formula, symmetry, functional, incompressibility [GPa]
tetragonal BeFe14Zn, "P4/mmm, No. 123", r²SCAN, 163
SrY2PO2N3, Fmm2, r²SCAN, 157